First-principles data

Q: What does r2SCAN give for Li4RuSiO6 [C2, No. 5]?
A: The electron mass in a direction 2° away from the perpendicular to the b–c plane is 4.0 m_e, the electron effective mass at 2° from the c axis is 6.9 m_e and the electron effective mass along the b axis is 7.2 m_e.

Task: estimate the r2SCAN+rVV10 result for RbKCuBr4 (rubidium potassium copper bromide) [P2_1/m, No. 11].
Answer: calculated smallest valence-to-conduction band separation at the same k-point 0.37 eV

Task: estimate the r2SCAN+rVV10 shifted to the HSE06 gap result for CsTlGeI4 [I4mm, No. 107].
Answer: ordinary-ray index of refraction at a wavelength of 589 nm 3.04 and refractive index along the c axis at 589 nm 2.55

Task: estimate the r2SCAN result for BaPdSi [P213].
Answer: interband contribution to ε2 at 3 eV 12 and interband contribution to ε2 at 5 eV 5.3

Task: estimate the r2SCAN+U result for LiNi(SO4)F [P-1].
Answer: magnitude of the S quadrupole coupling constant 1.63 MHz, highest NQR transition frequency for S 0.837 MHz, Vzz at the F nucleus 8.76 ×10²¹ V/m² and η of the EFG at F 0.80

Q: What does r2SCAN + SOC give for Cs2Al2As2O7 [Imm2]?
A: The r2SCAN Eg w/ SOC is 4.07 eV.

Q: What does r2SCAN+U give for Li3BiMnO6 [C2]?
A: The electron density-of-states effective mass is 1.2 m_e, the conduction-band effective DOS at room temperature is 3.3e+19 cm^-3, the spacing of the two lowest conduction bands in the spin channel of the CBM is 0.32 eV, the effective mass of a hole (m*h) is 14 m_e, the hole density-of-states effective mass is 19 m_e and the effective DOS Nv (T = 300 K) is 2.1e+21 cm^-3.

Q: What does r2SCAN give for the Cu-Au-Zn compound CuAuZn3 [P2_1/m, No. 11]?
A: The ⟨V_Bader⟩(Cu) is 13.0 Å³, the ⟨V_Bader⟩(Au) is 20.9 Å³ and the ⟨V_Bader⟩(Zn) is 12.8 Å³.

Task: estimate the r2SCAN shifted to the HSE06 gap result for RbH5 (rubidium hydride) [C2/m, No. 12].
Answer: b-axis refractive index at 589 nm 1.61, refractive index at 589 nm for light polarized at 63° to a 1.61 and n(589 nm) at 26° from c 1.98

Task: estimate the r2SCAN result for the Y-Pd-Sn compound YPd2Sn4 [Pnma, No. 62].
Answer: maximum ρλ over the transport axes 39.9 ×10⁻¹⁶ Ω m²

Task: estimate the r2SCAN result for Ni2PtSi (nickel platinum silicide) [I4/mcm, No. 140].
Answer: ⟨V_Bader⟩(Ni) 10.5 Å³, ⟨V_Bader⟩(Pt) 17.5 Å³ and ⟨V_Bader⟩(Si) 9.3 Å³

Q: What does r2SCAN give for the Mg-Hf-Ti compound MgHfTi [P4/nmm, No. 129]?
A: The atomic volume is 20.7 Å³/atom.

Task: estimate the r2SCAN+rVV10 result for Ba3Ga2Sb4 (barium gallium antimonide) [C2/c, No. 15].
Answer: heat of formation -0.89 eV atom⁻¹

Q: What does r2SCAN+rVV10 give for CaAsSe3 [P2_1/c, No. 14]?
A: The energy spacing of the two uppermost valence bands is 0.00 eV.

Task: estimate the r2SCAN result for NaBS2O8 [P2/c, No. 13].
Answer: Vzz at the Na nucleus -0.78 ×10²¹ V/m², η of the EFG at Na 0.09, magnitude of the Na quadrupole coupling constant 1.95 MHz, highest NQR transition frequency for Na 0.977 MHz, Vzz at the B nucleus 0.28 ×10²¹ V/m² and η of the EFG at B 0.24

Task: estimate the r2SCAN+rVV10 result for Rb3As2Br9 [P-3m1, No. 164].
Answer: mn* parallel to the (001) plane 0.33 m_e and electron effective mass along c 0.40 m_e

Q: What does r2SCAN give for the La-Pt-Al compound La2Pt4Al3 [Cmce, No. 64]?
A: The energy width ΔE of the hyperbolic window is 0.00 eV and the average interband ε₂ between 800 and 2500 nm is 46.

Q: What does r2SCAN+rVV10 shifted to the HSE06 gap give for Ca2BrCl3 [R-3m, No. 166]?
A: The n∞ is 1.69, the ε_inf is 2.86, the real part of the complex refractive index at 589 nm is 1.71, the optical birefringence (λ → ∞) is 0.032, the birefringence value (Δn) at λ = 589 nm is 0.033 and the Vd is 44.

Task: estimate the r2SCAN result for Y2NiGe (yttrium nickel germanide) [P2_1/m, No. 11].
Answer: stiffness matrix element C44 54.7 GPa, stiffness matrix element C55 38.2 GPa, stiffness matrix element C66 63.3 GPa, stiffness matrix element C15 2.2 GPa, stiffness matrix element C25 -4.6 GPa and stiffness matrix element C35 -6.9 GPa

Task: estimate the r2SCAN+rVV10 result for C12H8Cl2MnN4 [P2_1/c, No. 14].
Answer: ⟨V_Bader⟩(Mn) 10.9 Å³, ⟨V_Bader⟩(C) 10.2 Å³, ⟨V_Bader⟩(N) 18.3 Å³, ⟨V_Bader⟩(H) 5.8 Å³ and ⟨V_Bader⟩(Cl) 29.1 Å³

Q: What does r2SCAN give for K3Pd3P2 (potassium palladium phosphide) [R-3m, No. 166]?
A: The interband contribution to ε2 at 3 eV is 2.9 and the interband contribution to ε2 at 5 eV is 4.2.

Task: estimate the r2SCAN+rVV10 result for Y4BTe3 [Cmmm, No. 65].
Answer: Vzz at the B nucleus -0.10 ×10²¹ V/m², η of the EFG at B 0.74, magnitude of the B quadrupole coupling constant 0.100 MHz and highest NQR transition frequency for B 0.055 MHz

Task: estimate the r2SCAN+rVV10 result for C3H18ClLaNO13P3 [Cc, No. 9].
Answer: stiffness matrix element C46 4.6 GPa

Task: estimate the r2SCAN result for Rb2SrPa2O7 (rubidium strontium protactinium oxide) [I4/mmm, No. 139].
Answer: energy spacing of the two uppermost valence bands 0.07 eV